First-principles data

DFT (r2SCAN) gives a (001)-oriented surface of Au4Ag3In2 [C2/m] (t_film = 8.4 Å) an E_surf of 1.0 J/m2.

DFT (LDA) gives the (100) surface of HfTaSi [P4/nmm] (5.7 Å film) (remark: doubtful: it includes the strain energy of another functional's geometry) an E_surf of 2.9 J/m2.

DFT (LDA) gives a (010)-oriented surface of CaSn2Te3 [Immm] (t_film = 9.4 Å) (remark: doubtful: it includes the strain energy of another functional's geometry) an E_surf of 0.4 J/m2.

PBEsol+SOC predicts that the (100) surface of UIr2Si2 [P4/nmm] (4.1 Å film) (remark: not the ground state) has an E_surf of 2.0 J/m2.